First-principles data

Crystal	Case	Theory	Remark	Result
Sc/Ta co-substituted Pca2₁ Hf0.5Zr0.5O2 (Sc on 6.25% of cation sites, Ta on 6.25% of cation sites)	mechanically free, single Hf14Zr14Sc2Ta2O64 SQS, monodomain, long axis as 1, polarization as 3, sign of P taken from the fluorite reference	r2SCAN+rVV10	-	clamped-ion piezoelectric constant e33 0.64 C/m2; internal-strain term of e33 -2.14 C/m2; clamped-ion C33 441 GPa
wurtzite GaN with 8.33% In on the cation sublattice	unstressed single-domain crystal, disorder represented by a single Ga44In4N48 quasirandom cell	r2SCAN+rVV10	-	clamped-ion piezoelectric constant e33 -0.86 C/m2; internal-strain term of e33 1.71 C/m2; clamped-ion C33 449 GPa
Mg/W co-substituted Pca2₁ Hf0.5Zr0.5O2 (Mg on 3.12% of cation sites, W on 3.12% of cation sites)	mechanically free, single Hf15Zr15MgWO64 SQS, monodomain, long axis as 1, polarization as 3, sign of P taken from the fluorite reference	r2SCAN+rVV10	-	clamped-ion piezoelectric constant e33 0.63 C/m2; internal-strain term of e33 -2.23 C/m2; clamped-ion C33 440 GPa
N-doped Pca2₁ Hf0.5Zr0.5O2 with N substituting on 3.12% of the anion sublattice and compensating O vacancies on 1.56% of O sites	mechanically free, single Hf16Zr16O61N2 SQS, monodomain, long axis as 1, polarization as 3, sign of P taken from the fluorite reference	r2SCAN+rVV10	-	clamped-ion piezoelectric constant e33 0.61 C/m2; internal-strain term of e33 -1.77 C/m2; clamped-ion C33 441 GPa
silicon-doped Hf0.5Zr0.5O2 in the polar Pca2_1 phase, Si on 6.25% of cation sites	biaxially strained (-2%) (001) film, one Hf15Zr15Si2O64 special quasi-random supercell, monodomain state, direction 1 the long axis and direction 3 the polar axis, with P measured from fluorite	r2SCAN+rVV10	-	clamped-ion piezoelectric constant e33 0.59 C/m2; internal-strain term of e33 -1.80 C/m2; clamped-ion C33 482 GPa
wurtzite AlN with La on 8.33% of the cation sites, with the dopants filling adjacent basal planes in turn	stress-free, Al44La4N48 cell, single domain	r2SCAN+rVV10	-	clamped-ion piezoelectric constant e33 -0.51 C/m2; internal-strain term of e33 2.10 C/m2; clamped-ion C33 429 GPa
Y-substituted polar orthorhombic Hf0.5Zr0.5O2 with Y on 6.25% of cation sites and 1.56% of the O sites vacant to compensate it	biaxially strained (-3%) (001) film, one Hf15Zr15Y2O63 special quasi-random supercell, monodomain state, direction 1 the long axis and direction 3 the polar axis, with P measured from fluorite	r2SCAN+rVV10	functionals disagree widely	clamped-ion piezoelectric constant e33 0.66 C/m2; internal-strain term of e33 -1.29 C/m2
wurtzite Al0.75Sc0.25N alloyed with Ca and Zr at 2.08% and 2.08% of the cation sites, respectively	unstressed single-domain crystal, disorder represented by a single Al34Sc12ZrCaN48 quasirandom cell	r2SCAN+rVV10	-	clamped-ion piezoelectric constant e33 -0.51 C/m2; internal-strain term of e33 2.73 C/m2; clamped-ion C33 378 GPa
wurtzite GaN alloyed with Sr and Sn at 12.5% and 12.5% of the cation sites, respectively	unstressed single-domain crystal, disorder represented by a single Ga36Sr6Sn6N48 quasirandom cell	r2SCAN+rVV10	the gap is narrow, which makes responses unsure	clamped-ion piezoelectric constant e33 -0.75 C/m2; internal-strain term of e33 1.53 C/m2; clamped-ion C33 375 GPa
Sc-substituted polar orthorhombic HfO2 with Sc on 6.25% of cation sites and 1.56% of the O sites vacant to compensate it	biaxially strained (-1%) (001) film, one Hf30Sc2O63 special quasi-random supercell, monodomain state, direction 1 the long axis and direction 3 the polar axis, with P measured from fluorite	r2SCAN+rVV10	-	clamped-ion piezoelectric constant e33 0.61 C/m2; internal-strain term of e33 -1.58 C/m2; clamped-ion C33 459 GPa
Eu-substituted polar orthorhombic Hf0.5Zr0.5O2 with Eu on 18.8% of cation sites and 4.69% of the O sites vacant to compensate it	mechanically free, single Hf13Zr13Eu6O61 SQS, monodomain, long axis as 1, polarization as 3, sign of P taken from the fluorite reference	r2SCAN+rVV10	the polar phase is strongly distorted; a more distorted form of the stress-free polar phase is lower	clamped-ion piezoelectric constant e33 0.40 C/m2; internal-strain term of e33 -0.92 C/m2; clamped-ion C33 413 GPa
wurtzite AlN with Ca on 16.7% of the cation sites and Zr on 16.7% of the cation sites	(0001) film at 0% biaxial strain, one quasi-random Al32Ca8Zr8N48 cell, single domain	r2SCAN+rVV10	-	clamped-ion piezoelectric constant e33 -0.53 C/m2; internal-strain term of e33 2.33 C/m2; clamped-ion C33 365 GPa
wurtzite GaN with Be on 12.5% of the cation sites and Si on 12.5% of the cation sites	stress-free, one quasi-random Ga36Be6Si6N48 cell, single domain	r2SCAN+rVV10	-	clamped-ion piezoelectric constant e33 -0.81 C/m2; internal-strain term of e33 1.35 C/m2; clamped-ion C33 495 GPa
wurtzite AlN with 25% Dy on the cation sublattice	unstressed single-domain crystal, disorder represented by a single Al36Dy12N48 quasirandom cell	r2SCAN+rVV10	-	clamped-ion piezoelectric constant e33 -0.53 C/m2; internal-strain term of e33 2.35 C/m2; clamped-ion C33 387 GPa
polar orthorhombic (Pca21) ZrO2 with Y on 12.5% of the cation sites and Nb on 12.5% of the cation sites	stress-free, one quasi-random Zr24Y4Nb4O64 cell, single domain, axis 1 the long one and 3 along the polarization as counted from fluorite	r2SCAN+rVV10	-	clamped-ion piezoelectric constant e33 0.65 C/m2; internal-strain term of e33 -2.72 C/m2; clamped-ion C33 417 GPa
In/Ta co-substituted Pca2₁ HfO2 (In on 3.12% of cation sites, Ta on 3.12% of cation sites)	mechanically free, single Hf30InTaO64 SQS, monodomain, long axis as 1, polarization as 3, sign of P taken from the fluorite reference	r2SCAN+rVV10	-	clamped-ion piezoelectric constant e33 0.62 C/m2; internal-strain term of e33 -2.02 C/m2; clamped-ion C33 453 GPa
wurtzite AlN with Ti on 2.08% of the cation sites and C on 2.08% of the anion sites	stress-free, one quasi-random Al47TiCN47 cell, single domain	r2SCAN+rVV10	-	clamped-ion piezoelectric constant e33 -0.46 C/m2; internal-strain term of e33 2.00 C/m2; clamped-ion C33 466 GPa
wurtzite GaN alloyed with Zn and Zr at 25% and 25% of the cation sites, respectively	unstressed single-domain crystal, disorder represented by a single Ga24Zn12Zr12N48 quasirandom cell	r2SCAN+rVV10	-	clamped-ion piezoelectric constant e33 -0.91 C/m2; internal-strain term of e33 3.65 C/m2; clamped-ion C33 369 GPa
wurtzite ZnO with 4.17% Be on the cation sublattice	unstressed single-domain crystal, disorder represented by a single Zn46Be2O48 quasirandom cell	r2SCAN+rVV10	-	clamped-ion piezoelectric constant e33 -0.68 C/m2; internal-strain term of e33 1.99 C/m2; clamped-ion C33 321 GPa
wurtzite GaN with 16.7% Gd on the cation sublattice	single-domain (0001) epitaxial film, +3% biaxial strain, alloy modeled by one Ga40Gd8N48 SQS	r2SCAN+rVV10	-	clamped-ion piezoelectric constant e33 -0.74 C/m2; internal-strain term of e33 2.46 C/m2; clamped-ion C33 360 GPa
ZrO2, polar orthorhombic Pca21 structure, O sublattice 3.12% vacant with no charge compensation	zero stress, Zr32O62 supercell, single domain, axis 1 ∥ long axis, axis 3 ∥ P (fluorite reference)	r2SCAN+rVV10	-	clamped-ion piezoelectric constant e33 0.67 C/m2; internal-strain term of e33 -2.69 C/m2; clamped-ion C33 403 GPa
wurtzite-phase ZnO	stress-free, single domain	r2SCAN+rVV10	-	clamped-ion piezoelectric constant e33 -0.69 C/m2; internal-strain term of e33 2.01 C/m2; clamped-ion C33 313 GPa
Pca2₁ HfO2	(101)-oriented film, ε = +3% (biaxial), monodomain, x1 along the long cell axis, x3 along P referenced to fluorite	r2SCAN+rVV10	functionals disagree widely	clamped-ion piezoelectric constant e33 0.58 C/m2; internal-strain term of e33 -2.65 C/m2
wurtzite AlN with 33.3% La on the cation sublattice	single-domain (0001) epitaxial film, -1% biaxial strain, alloy modeled by one Al32La16N48 SQS	r2SCAN+rVV10	-	clamped-ion piezoelectric constant e33 -0.77 C/m2; internal-strain term of e33 1.76 C/m2; clamped-ion C33 344 GPa